compound, case, method, remark, initial-state oxygen 1s core-electron binding energy minus its mean value in the film without defects [eV], initial-state chemical shift of the O 1s XPS binding energy from the same atom's defect-free value [eV]
amorphous-phase InGaZnO4, "O atom (bonded to 1 In and 2 Ga; to 1 In, 2 Ga and 1 Zn without the defect; 2.72 Å from the defect) at an O vacancy holding one H (charge -1; as H on metal; the missing O was bonded to 1 In, 1 Ga and 1 Zn; nearest metals Zn at 2.0 Å, In at 2.1 Å, Ga at 2.2 Å, Ga at 2.6 Å and Ga at 2.9 Å)", r²SCAN, "not checked against measurements; a learned potential made the glass; it may ionize in a larger cell; metals trap two of the electrons, and in HSE06 such forms are almost never as stable as charge +1; without the cell's charged background, about 0.2 eV higher per unit of positive charge; with the core hole its sign may differ", 0.14, 0.00